| compound | symmetry | system | theory | remark | result |
|---|---|---|---|---|---|
| CuIr2Zr3 | Cmmm, orthorhombic | - | LDA | doubtful: it includes the strain energy of another functional's geometry | formation enthalpy -0.60 eV atom⁻¹ |
| Ag2CuNi5Ru4 | Cm, monoclinic | Cm order with 22% unlike pairs | r²SCAN+rVV10 | doubtful: it includes the strain energy of another functional's geometry | formation enthalpy 0.38 eV atom⁻¹ |
| GeO8SnSr4 | Cmmm, orthorhombic | - | M06-2X | - | computed band gap 8.00 eV |
| Co4FeSn5 | P4/mmm, tetragonal | - | LDA | - | average DOS within approximately ±0.2 eV of the Fermi level 0.898 states/eV per atom; spin polarisation near the Fermi level -43.22 %; highest spin moment of any atom 1.270 μ_B |
| CoMoIrRh | Pmmm | - | PBEsol | - | average DOS within approximately ±0.2 eV of the Fermi level 1.005 states/eV per atom; average band velocity magnitude at EF 3.156 10⁵ m/s; Voigt–Reuss–Hill shear modulus 174.9 GPa; Young's modulus (Voigt–Reuss–Hill average) 443.4 GPa; VRH Poisson's ratio 0.268; polycrystalline longitudinal elastic wave velocity vl 6.230 km s⁻¹ |
| Br5ClCrCs2 | I4mm, tetragonal | - | PET-OMat-S (machine-learned potential) | - | V/N 35.9 Å³ per atom |
| NaNbO6W | P-421m, tetragonal | -1% biaxial strain in the (001) plane | r²SCAN | - | V/N 12.3 Å³ per atom |
| CdPb4S2Se3 | R-3m, rhombohedral | on the lattice of Pb4MgS2Se3 | HSE06 | - | C13 46.54 GPa; C33 89.03 GPa; C44 32.27 GPa; VRH Poisson's ratio 0.315; polycrystalline longitudinal elastic wave velocity vl 3.494 km s⁻¹; speed of sound (shear waves, polycrystal) 1.816 km s⁻¹ |
| As2K4PSbSn4 | Cm, monoclinic | - | r²SCAN | - | D_calc 3.986 g/cc; average nearest-neighbor distance 2.918 Å; lattice parameter along the a axis 26.69 Å; b-axis lattice constant 4.178 Å; lattice parameter c 7.244 Å; β (conventional cell) 105.6 degrees |
| Hf3In3Zr2 | Immm, orthorhombic | - | r²SCAN | - | D_calc 10.07 g/cc; average nearest-neighbor distance 3.075 Å; lattice parameter along the a axis 4.330 Å; b-axis lattice constant 4.364 Å; lattice parameter c 18.53 Å; ⟨dNN⟩ (Zr site, 12-fold coordination) 3.151 Å |
| AlNaSe4Si | I-4, tetragonal | on the lattice of NaAlSiS4 | DSH | - | computed band gap 4.60 eV |
| Si2CGe | Pmc21 | -1.5% biaxial strain in the (100) plane, other dimensions held | PBEsol+SOC | - | average DOS within approximately ±0.2 eV of the Fermi level 0.065 states/eV per atom |
| Ge2PdPtS6 | Cm, monoclinic | - | rev-vdW-DF2 | - | V/N 21.5 Å³ per atom |
| FeNi5 | Pmmm, orthorhombic | - | PBEsol | - | longest Fe–neighbour distance in the first coordination sphere 2.463 Å |
| Cl6Mg2Mn | C2/m, monoclinic | spins ferromagnetic | B3PW91 | - | highest spin moment of any atom 4.551 μ_B |
| krypton | P63/mmc, hexagonal | at 4 GPa | r²SCAN+rVV10 | - | V/N 31.7 Å³ per atom |